Computed values

- cubic SrTiO3 (Pm-3m) with La on 6.25% of the Sr sites (1.0×10²¹ cm⁻³), periodic array of neutral dopants, at the undoped r2SCAN lattice, no spin-orbit coupling: r2SCAN meta-GGA (remark: not checked against measurements; forms that distort the whole host were lower) Fermi level above the conduction band edge (undoped host with as many electrons in jellium) 0.153 eV
- Bi-doped Si3Ge (P-4m2, 1.04% of Si sites substituted, 3.8×10²⁰ cm⁻³), ordered alloy, periodic array of neutral dopants, site beside 2 Si and 2 Ge, at the undoped r2SCAN lattice, site symmetry mm2, no spin-orbit coupling: TASK on r²SCAN geometries (remark: not checked against measurements; another form is close in energy, and other methods may prefer it; the sampled k-points may miss some valleys) Fermi level above the conduction band edge 0.331 eV
- Si-doped GaAlAs2 (P-4m2, 6.25% of Al sites substituted, 6.8×10²⁰ cm⁻³), ordered alloy, periodic array of neutral dopants, at the undoped r2SCAN lattice, no spin-orbit coupling: r2SCAN meta-GGA (remark: not checked against measurements) Fermi level above the conduction band edge (undoped host with as many electrons in rigid bands) 0.440 eV, density of states at the Fermi level (undoped host with as many electrons in rigid bands) 5e+21 per eV per cm³